[HSE06] W3Al (Pm-3n): average DOS within approximately ±0.2 eV of the Fermi level = 0.302 states/eV per atom